First-principles data

At the optB88-vdW//rev-vdW-DF2 level, the reaction CH3OH* → CH2OH* + H* on Rh(111) precovered with 1.9 (EtCp) per nm² (1.57 nm² cell) (remark: the same calculation in rev-vdW-DF2 missed its lab check on clean surfaces' barriers) shows an activation barrier from the adsorbed reactant of 1.02 eV, a reverse activation barrier from the separately adsorbed products of 0.95 eV and an energy of the transition state relative to the gas-phase reactant of 0.34 eV. At the RPBE//rev-vdW-DF2 level, O atom transfer from adsorbed HCO to the Al-terminated Ni₂Al₃(10-11) surface, leaving CH* shows an activation barrier from the adsorbed reactant of 0.71 eV. According to rev-vdW-DF2, the dissociation of adsorbed SiH₂I₂ into adsorbed SiH₂I and I on Br-covered, Si-terminated tetragonal MoSi₂(112) (6.5 Br nm⁻²) (1.24 nm² cell) (remark: this method missed its lab check on clean surfaces' barriers; the surface itself rearranges; the layer has a lower arrangement that the search missed; the barrier may be too high, as the path starts above the reactants' lowest state; the layer rearranges into a higher form than its reference, and a lower one may exist) has an activation barrier from the adsorbed reactant of 2.13 eV. According to rev-vdW-DF2, the surface reaction P(CH₃)₃* → P(CH₃)₂* + CH₃* on η2 CuAl(001) (Al/Cu termination, b < c < a setting) (remark: this method missed its lab check) has an activation barrier from the adsorbed reactant of 1.73 eV and an energy of the transition state relative to the gas-phase reactant of 0.36 eV. According to rev-vdW-DF2, CF₃C(O)O* → CF₃CO* + O* on Ir(100) (remark: this method missed its lab check) has an activation barrier from the adsorbed reactant of 0.53 eV. According to optB88-vdW//rev-vdW-DF2, dissociation of adsorbed Mo(cyclo[CCHCHCHCH])(CO)₂(NO) into Mo(CO)₂(NO)* and cyclo[CCHCHCHCH]* on Mo(321) (remark: the same calculation in rev-vdW-DF2 missed its lab check; an adsorbate's ring lies on the surface, and has nearly left its metal) has an activation barrier from the adsorbed reactant of 1.23 eV. At the RPBE//rev-vdW-DF2 level, the reaction Al(C2H5)2(dmap)* → Al(C2H5)2* + dmap* on Al/Cu-terminated θ-CuAl2(101) (dmap: 1-dimethylamino-2-propoxide) shows an activation barrier from the adsorbed reactant of 0.75 eV and an energy of the transition state relative to the gas-phase reactant of 0.80 eV. At the RPBE//rev-vdW-DF2 level, Al(CH₂CHCH₂)Cl* dissociation to AlCl* + CH₂CHCH₂* on NiAl(100)-Al (remark: the saddle has no imaginary mode on a rigid slab; the barrier may be too low, as DFT didn't follow the whole path) shows an activation barrier from the adsorbed reactant of 0.49 eV. According to rev-vdW-DF2, the elementary step H₂O* → OH* + H* on PF₃-covered Ru(0001) with 2.9 preadsorbed PF₃ per nm² (1.02 nm² cell) (remark: this method missed its lab check on clean surfaces' barriers) has an activation barrier from the adsorbed reactant of 0.92 eV, a reverse activation barrier from the separately adsorbed products of 1.29 eV and an energy of the transition state less that on the clean surface, both relative to the gas of -0.02 eV. According to r2SCAN+rVV10//rev-vdW-DF2, the reaction Ni(Me-amd)2* → Ni(CH3NC(CH3)NCH2)(Me-amd)* + H* on Ni/Si-terminated NiSi(111) precovered with 2.6 Si per nm² (1.54 nm² cell, Me-amd: N,N'-dimethylacetamidinate) (remark: the same calculation in rev-vdW-DF2 missed its lab check on clean surfaces' barriers; the surface itself rearranges; the saddle has no imaginary mode on a rigid slab; DFT didn't follow the whole path) has an activation barrier from the adsorbed reactant of 2.48 eV. According to r2SCAN+rVV10//rev-vdW-DF2, the reaction SiH3CH3* → SiH2CH3* + H* on Si-terminated CoSi2(111) precovered with 9.9 Cl per nm² (1.12 nm² cell) (remark: the same calculation in rev-vdW-DF2 missed its lab check on clean surfaces' barriers; the surface itself rearranges; the layer has a lower arrangement that the search missed; the layer rearranges into a higher form than its reference, and a lower one may exist; may include a further rebuilding of the surface) has an activation barrier from the adsorbed reactant of 2.33 eV. At the RPBE//rev-vdW-DF2 level, the reaction Ru(C6H6)* → Ru(cyclo[CCHCHCHCHCH])* + H* on Al/Ru-terminated RuAl(110) shows an activation barrier from the adsorbed reactant of 1.38 eV. According to optB88-vdW//rev-vdW-DF2, the decomposition of chemisorbed or physisorbed Hf(NH₂)F₄ to surface-bound Hf(NH)F₄ and H on Hf/N-terminated HfN(100) (remark: the same calculation in rev-vdW-DF2 missed its lab check) has an activation barrier from the adsorbed reactant of 1.33 eV.